First-principles data

Q: What does HSE give for Ru on Mo's site in 3R-MoS2 (R3m)?
A: The r$_{min}$(Ru–S), charge state q = +1 is 2.33 angstrom, the distance of the Ru atom from the lattice site, charge +1 is 0.14 angstrom, the r$_{min}$(Ru–S), charge state q = 0 is 2.30 angstrom, the distance of the Ru atom from the lattice site, charge 0 is 0.27 angstrom, the r$_{min}$(Ru–S), charge state q = -1 is 2.31 angstrom and the distance of the Ru atom from the lattice site, charge -1 is 0.28 angstrom.

Q: What does r2SCAN+rVV10 give for $\mathrm{Ru_{Hf}}$ in 1T-HfS$_2$ (P$\bar{3}$m1)?
A: The r$_{min}$(Ru–S), charge state q = -2 is 2.44 angstrom and the distance of the Ru atom from the lattice site, charge -2 is 0.19 angstrom.